DFT results

According to PBEsol+DMFT at 600 K, AlO<sub>5</sub>Ti<sub>2</sub> (Cmc2<sub>1</sub>) has a magnetic ions' share of the states at the poorer edge of the gap by DMFT, taken as 0 if there is no gap or a wide band sets it of 65 %.
At the r2SCAN+DMFT at 600 K level, CuO<sub>6</sub>V<sub>2</sub> (P-1) shows a magnetic ions' share of the states at the poorer edge of the gap by DMFT, taken as 0 if there is no gap or a wide band sets it of 24 %.